{"compound": "Zr₂TiB₆", "space_group": "R3̄m", "method": "PET-OMAD-S (machine-learned potential)", "bulk modulus [GPa]": 228}